Calculated properties

HSE06 run on hexagonal CaRuO3 (space group No. 182) finished: magnitude of the largest Ru magnetic moment within atomic spheres = 0.98 μ_B
HSE06 run on Na2MgFeF7 (space group Imma) finished: magnitude of the largest Fe magnetic moment within atomic spheres = 4.13 μ_B
HSE06 run on monoclinic Rb4PtO4 (space group No. 12) finished: magnitude of the largest Pt magnetic moment within atomic spheres = 0.71 μ_B, magnitude of the largest O magnetic moment within atomic spheres = 0.35 μ_B
HSE06 run on monoclinic Y4U2O11 (space group No. 5) finished: magnitude of the largest U magnetic moment within atomic spheres = 0.88 μ_B
HSE06 run on tetragonal Mn2Ti2O5Br2 (space group No. 139) finished: magnitude of the largest Mn magnetic moment within atomic spheres = 4.32 μ_B
HSE06 run on MoP4O12 (space group C2/c) finished: magnitude of the largest Mo magnetic moment within atomic spheres = 1.12 μ_B
HSE06 run on FeRuO4 (space group I41md) finished: magnitude of the largest Fe magnetic moment within atomic spheres = 3.96 μ_B, magnitude of the largest Ru magnetic moment within atomic spheres = 1.51 μ_B, magnitude of the largest O magnetic moment within atomic spheres = 0.16 μ_B
HSE06 run on Sr2YZrO6 (space group P21/c) finished: magnitude of the largest O magnetic moment within atomic spheres = 0.25 μ_B
HSE06 run on TlCaUBr6 (space group P-31c) finished: magnitude of the largest U magnetic moment within atomic spheres = 2.79 μ_B
HSE06 run on rhombohedral AgNi2O4 (space group No. 166) finished: magnitude of the largest Ni magnetic moment within atomic spheres = 1.22 μ_B, magnitude of the largest O magnetic moment within atomic spheres = 0.34 μ_B, magnitude of the largest Ag magnetic moment within atomic spheres = 0.29 μ_B
HSE06 run on orthorhombic BiWO4 (space group No. 63) finished: magnitude of the largest W magnetic moment within atomic spheres = 0.12 μ_B
HSE06 run on cubic Ag3Zn4F12 (space group No. 204) finished: magnitude of the largest Ag magnetic moment within atomic spheres = 0.23 μ_B